Q: What does PBEsol give for B substituting for S (site 3 of 3) in Sc6GeS5 (C2/m) (1 in 20) (remark: doubtful)?
A: The substitution energy is 2.78 eV.

Task: estimate the r²SCAN+rVV10 result for the (0 1 0) facet of Ni3Cu7 (C2/m, monoclinic) (7.1 Å thick film).
Answer: work function 4.81 eV